DFT results

Compound & Symmetry & Case & Theory & Remark & Surface energy [J/m2] \\
\hline
K$_{2}$BeSe$_{2}$ & Ibam, orthorhombic & (011) surface & DFT-r2SCAN & - & 0.28 \\
Sc$_{5}$Ge$_{2}$ & C2/c, monoclinic & (100) surface & DFT-r2SCAN & - & 1.37 \\
OsSbTe & P2$_{1}$/c, monoclinic & (001) surface & r2SCAN+rVV10 & - & 1.38 \\
BaBiO$_{3}$ & Pm$\bar{3}$m, cubic & (310) surface & DFT-PBEsol & perhaps lowered by a distortion & 0.52 \\
Er$_{3}$TlS & Pnma, orthorhombic & (121) surface & DFT-r2SCAN & - & 1.11 \\
orthorhombic BeSiN2 & Pna21 & (100) surface & DFT-r2SCAN & - & 2.62 \\
AgCuZnSnTe$_{4}$ & I$\bar{4}$, tetragonal & (213) surface & r2SCAN+rVV10 & may be polar & 0.50 \\
NaNiIO$_{6}$ & P312, trigonal & (10$\bar{1}$1) surface, spin-restricted & DFT-r2SCAN & may be polar & 0.83 \\
Zr$_{4}$GeSb$_{7}$ & Pm, monoclinic & (210) surface & DFT-r2SCAN & - & 0.93 \\
CoAl6 & Cmcm & (101) surface, no spin & DFT-r2SCAN & - & 0.98 \\
Zr4GeC3 & P63/mmc & (0001) surface & DFT-r2SCAN & - & 2.00 \\
Ba4Nb25O40 & P2/m & (100) surface & DFT-PBEsol & - & 1.01 \\
MgAl & P4/mmm, tetragonal & (100) surface & DFT-r2SCAN & - & 0.87 \\
Mg$_{2}$Ge$_{3}$O$_{8}$ & P6$_{3}$mc, hexagonal & (11$\bar{2}$0) surface & r2SCAN+U & - & 1.24 \\
SrCaSn & Pnma, orthorhombic & (102) surface & r2SCAN+rVV10 & - & 0.83 \\
Ta$_{2}$PtBe$_{2}$ & P4/mbm, tetragonal & (210) surface & DFT-r2SCAN & - & 3.23 \\
gamma-P$_{3}$N$_{5}$ & - & (001) surface & DFT-r2SCAN & may be polar & 1.82 \\
Sc11Nb3O24 & P1 & (111) surface & DFT-r2SCAN & - & 0.93 \\
Ta$_{2}$V$_{3}$Si & P6$_{3}$/mmc, hexagonal & (11$\bar{2}$1) surface & DFT-r2SCAN & - & 2.73 \\
BeCdGe2As4 & I-4 & (100) surface & DFT-r2SCAN & - & 0.61 \\
Th$_{3}$OsTe$_{2}$ & Pnma, orthorhombic & (013) surface & DFT-r2SCAN & - & 0.79 \\
MgBeTe$_{2}$ & I$\bar{4}$2d, tetragonal & (103) surface & r2SCAN+rVV10 & - & 0.61 \\
Ti$_{8}$C$_{2}$N$_{3}$ & C2/m, monoclinic & (001) surface & DFT-r2SCAN & - & 2.52 \\
Cu$_{2}$InBSe$_{4}$ & I$\bar{4}$2m, tetragonal & (103) surface & DFT-r2SCAN & - & 0.42 \\
Ca$_{4}$Al$_{2}$Si$_{2}$O$_{11}$ & C2, monoclinic & (31$\bar{1}$) surface & r2SCAN+rVV10 & - & 1.49 \\
Na6MgBr8 & Fm-3m & (100) surface & DFT-r2SCAN & - & 0.17 \\
CaCdSeS & P3m1, trigonal & (10$\bar{1}$0) surface & DFT-r2SCAN & - & 0.47 \\
NiRhSn$_{4}$ & P4/mmm, tetragonal & (101) surface, spin-restricted & DFT-r2SCAN & - & 0.70 \\
Ti$_{4}$AlBN$_{2}$ & P6$_{3}$/mmc, hexagonal & (10$\bar{1}$2) surface & DFT-r2SCAN & - & 2.10 \\
Sc$_{2}$Si & Pnma, orthorhombic & (100) surface & r2SCAN+rVV10 & - & 1.69 \\
CeO & Fm-3m & (100) surface & DFT-r2SCAN & - & 0.99 \\
TbZnAl & P63/mmc & (11-24) surface & DFT-r2SCAN & - & 1.30 \\